Calculated properties

Compound & Symmetry & Case & Method & Remark & Surface energy [J/m2] & measured \\
\hline
La2MgRu2 & P4/mbm & (301) surface & r2SCAN & - & 0.59 & - \\
Bi & P6/mmm & (0001) face & r2SCAN & - & 0.28 & Bi (phase not stated): mean surface energy = 0.55 J/m² (523 K) \\
VGa15Bi8P8 & C2 & (0 2 1) face & r2SCAN+rVV10 & - & 0.76 & - \\
stannite Cu2CdGeTe4 & - & (1 1 2) face & r2SCAN & may be polar & 0.39 & - \\
Zr3Mn4Si4 & Immm & (1 2 1) face & r2SCAN & - & 1.71 & - \\
YIn3N4 & Cm & (0 1 0) face & r2SCAN & - & 1.36 & - \\
Zr5Sn3O & P63/mcm & (10-11) face & r2SCAN+rVV10 & - & 1.76 & - \\
Ti6O2N & P-31m & (11-21) face & r2SCAN & - & 2.12 & - \\
La2Rh4In3 & Cmce & (1 0 0) face & r2SCAN & - & 1.21 & - \\
CuIn5Se4S4 & F-43m & (110) surface & r2SCAN & - & 0.44 & - \\
Pt2Mo-type VNi2 & - & (0 1 3) face, spin-paired calculation & r2SCAN+rVV10 & - & 3.10 & - \\
Si(CN2)2 & Pn-3m & (1 0 0) face & r2SCAN & - & 1.13 & - \\
MgPd6Sb & P4/mmm & (1 0 0) face & r2SCAN & - & 1.29 & - \\
Ti3MoIr2 & P-3m1 & (11-21) face & r2SCAN & - & 3.04 & - \\
Ho5Tl4 & P63/mcm & (0001) surface & PBEsol & - & 1.13 & - \\
BaAl5 & P6/mmm & (20-21) face & PBEsol & - & 0.86 & - \\
face-centered cubic Pt & - & (1 1 0) face & r2SCAN+rVV10 & - & 2.36 & Pt (Fm-3m): mean surface energy = 2.28 J/m² (at the melting point) \\
A15 Nb3Sn & Pm-3n & (210) surface & r2SCAN & - & 2.02 & - \\
HgBiAs & P3m1 & (11-20) face & r2SCAN+rVV10 & - & 0.48 & - \\
A15 Nb3In & - & (3 2 1) face & r2SCAN & - & 2.06 & - \\
In2SiTe & I-42d & (110) surface & r2SCAN+rVV10 & - & 0.64 & - \\
SrAu2In2 & Pnma & (0 1 3) face & r2SCAN & - & 0.71 & - \\
Tl8Ti8W7O34(SO6)F8 & C2 & (110) surface & r2SCAN & perhaps lowered by a distortion & 0.60 & - \\
δ-Sb2Te & - & (01-11) face & vdW-DF3-opt2 & - & 0.48 & - \\
EuGdCuO4 & I4mm & (1 0 3) face & r2SCAN+U+rVV10 & may be polar & 1.44 & - \\
TiRuSi & Ima2 & (1 1 0) face & r2SCAN & - & 2.56 & - \\
Sr2Pd2Sb & C2/c & (1 1 -2) face & r2SCAN+rVV10 & - & 0.93 & - \\
ordered Cd0.5Zn0.5Te & I-42d & (1 0 3) face & r2SCAN & - & 0.42 & - \\
CoIn16Si15O48 & P312 & (0 0 1) face & r2SCAN & - & 1.00 & - \\
Al4TiO8 & C2/m & (20-1) surface & r2SCAN & - & 1.05 & - \\
ZrNiPb & F-43m & (2 1 0) face, spin-paired calculation & r2SCAN+rVV10 & - & 2.12 & - \\
Cd4BeS5 & I-4 & (1 3 2) face & r2SCAN+rVV10 & - & 0.62 & - \\